BaMgO2 [P3121] was studied in r2SCAN, where its K0 equals 86 GPa.
Within r2SCAN, Zn8TeSe7 [F-43m] is found to have a K0 of 63 GPa.
the Tl-Pb-Bi compound TlPbBi [Cmc2_1] was studied in r2SCAN, where its K0 equals 30 GPa.
Sr2Hf7O16 (strontium hafnium oxide) [R-3] was studied in r2SCAN, where its K0 equals 197 GPa.
Within r2SCAN, Sc3FeC4 (scandium iron carbide) [Immm] is found to have a K0 of 171 GPa.
LuNiBC [P4/nmm] was studied in r²SCAN+rVV10, where its K0 equals 182 GPa.
Within r2SCAN, NdScSb (neodymium scandium antimonide) [I4/mmm] is found to have a K0 of 70 GPa.
ZrTi2O [Cmmm] was studied in r2SCAN, where its K0 equals 152 GPa.
Within r²SCAN+rVV10, lithium fluorosulfonate (LiSO3F) [C2/m] is found to have a K0 of 19 GPa.
the Li-Au-Sn compound Li3Au3Sn2 [R3m] was studied in r2SCAN, where its K0 equals 62 GPa.
Within r²SCAN+rVV10, Na6ZnBr8 (sodium zinc bromide) [Fm-3m] is found to have a K0 of 22 GPa.
Within r2SCAN, Ta2AlC MAX phase [P63/mmc] is found to have a K0 of 208 GPa. In the lab, Ta2AlC (P63/mmc) shows a bulk modulus of 251 GPa (MAX phase).
barium zinc tantalate (Ba3ZnTa2O9) [P-3m1] was studied in r2SCAN, where its K0 equals 152 GPa.
Within r2SCAN, the Ti-Ni-Zn compound Ti3Ni2Zn3 [P4/mmm] is found to have a K0 of 127 GPa.
Within r2SCAN, Sr2AlSbO6 [Fm-3m] is found to have a K0 of 177 GPa.
Ca2Ga2Se2S3 [Pbca] was studied in r2SCAN, where its K0 equals 41 GPa.
Li2Tl [Cmcm] was studied in r2SCAN, where its K0 equals 28 GPa.
B1 vanadium carbide was studied in r2SCAN, where its K0 equals 323 GPa.
PrPd2Si2 (praseodymium palladium silicide) [I4/mmm] was studied in r2SCAN, where its K0 equals 134 GPa.
TbAl2Ge2 (terbium aluminum germanide) [P-3m1] was studied in r2SCAN, where its K0 equals 79 GPa.
Within r2SCAN, La5Os2O12 (lanthanum osmium oxide) [C2/m] is found to have a K0 of 150 GPa.
the Sc-Hf-Zr compound ScHfZr [Cmcm] was studied in r2SCAN, where its K0 equals 85 GPa.
the K-Au-Ga compound KAuGa [Pnma] was studied in r2SCAN, where its K0 equals 38 GPa.
ZrCuSi2 (zirconium copper silicide) [P4/nmm] was studied in r2SCAN, where its K0 equals 137 GPa.